DFT results

At the DFT-PBEsol level, a Cu$_{\mathrm{Co}}$ center (site 8 of 8) in Ir$_{3}$Rh$_{5}$Co$_{8}$ (No. 156) (12.5% Cu) shows a density of electronic states g(E) within roughly 0.4 eV on either side of the Fermi level of 1.132 states/eV per atom, a spin polarization around the Fermi energy of -18.96 %, a total spin magnetic moment of the cell of 13.06 μB and a highest spin magnetic moment among all atomic sites of 1.815 μB.
According to rMS-RPBEl, a MgZr$_{2}$Ir$_{3}$(110) slab (No. 123) (9.3 Å film) has a workfunction of 4.17 eV.